hydroxylated α-Al2O3(0001), with 15.3 bridging OH per nm², etch step *Al + *OH + HF(g) + H2O(g) → *Al-F + H2O(g) + H2O(g) (HF turning OH into H2O, with H2O as the proton's relay), 1.37 nm² cell by HSE06-D3(BJ)//r2SCAN+rVV10 (remark: not checked against measurements; a lower path may exist; a surface atom is also pulled from its site) -> activation barrier (from the adsorbed state) 1.73 eV, transition-state energy (relative to the separated reactants) 0.44 eV, reverse barrier (from the adsorbed products) 0.32 eV
aqueous [Sr(C3H2O4)(H2O)7], square antiprismatic, singlet, ligand bound by 1 carboxyl O; ligand, in any protonation state: malonate by B3LYP-D4/C-PCM with no outer waters -> bond length from Sr to the ligand's carboxyl O 2.547 Å, shortest bond length from Sr to water 2.625 Å, longest bond length from Sr to water 2.663 Å
ruthenium aluminide (No. 221), Ar on Ru's site near Ru on Al's site by DFT (r2SCAN) (remark: it's magnetic in only some functionals) -> relaxation volume (216-site supercell) 13.8 Å³, distance from the defect atom to the nearest Al atom 2.62 Å, Bader charge of the Ar defect atom -0.27 e
the reaction Al(CH3)F* → AlF* + CH3* on Al-terminated D023-ZrAl3(110) by r2SCAN+rVV10//rev-vdW-DF2 (remark: this method puts whole depositions too far uphill) -> reaction energy (each species adsorbed separately) 0.61 eV
alpha-quartz silica (No. 154), F_O–Hf_Si, in its lowest form at each charge by DFT (r2SCAN) (remark: not checked against measurements) -> relaxation volume (charge +1, Fermi level at the valence band top) 9.1 Å³, relaxation volume (charge +1, Fermi level at the conduction band bottom) 24.0 Å³, slope of the formation energy with tensile biaxial strain in the (001) plane (charge +1, Fermi level at the valence band top) -40 meV/%, slope of the formation energy with tensile strain under uniaxial stress along [100] (charge +1, Fermi level at the valence band top, minimum over orientations) -57 meV/%, slope of the formation energy with tensile strain under uniaxial stress along [100] (charge +1, Fermi level at the valence band top, maximum over orientations) 26 meV/%
h-BN (P63/mmc), B on N's site next to interstitial H, at the measured lattice, charge 0, spin 1/2, about Cs symmetry, nucleus: N with 3 B at 1.45 Å, 3.26 Å from the atom with the most spin, mean of 2 alike by hybrid DFT (HSE06) -> isotropic ¹⁴N hyperfine coupling a 2.20 MHz, axial ¹⁴N hyperfine coupling b (A∥ = a + 2b) 0.83 MHz, quadrupole coupling eQVzz/h of ¹⁴N -0.10 MHz, field-gradient asymmetry η 0.47, net spin on the atom (in its Voronoi cell) 0.015 electrons, net s spin on the atom (in its PAW sphere) 0.001 electrons
4-atom Zn cluster on the clean buckled-dimer Si(100)-p(2×2) surface, lowest form found, unreacted with the surface by DFT-PBEsol (remark: the same calculation in r2SCAN+rVV10 missed its lab check; may include a change of the surface itself) -> energy to detach one atom as an isolated adatom 0.24 eV
surface dissociation step HfF3* + * → HfF2* + F* on Hf/N-terminated HfN(100) by RPBE//rev-vdW-DF2 -> activation barrier from the adsorbed reactant 1.20 eV